DFT results

formula, space group, theory, rigidity modulus [GPa], elastic modulus [GPa], measured
Mn5Si3-type Zr5Si3, P63/mcm, DFT-r2SCAN, 88, 217, Young's modulus 220 GPa
GaAl2N3, Cm, r2SCAN+rVV10, 125, 313, -
TiMoAl6, P4/mmm, DFT-r2SCAN, 106, 251, -
ZnC4H2O4·2H2O, P21/c, r2SCAN+rVV10, 23, 59, -
TaAlGe, Fdd2, DFT-r2SCAN, 101, 251, -
TiNiAu, I4mm, DFT-r2SCAN, 64, 173, -
α-aluminum(III) oxide, -, DFT-r2SCAN, 165, 407, "shear modulus 150 GPa (cutting-tool ceramic), Young's modulus 380 GPa (FP fiber)"
beryllium selenide, P6_3/mmc, DFT-r2SCAN, 21, 60, -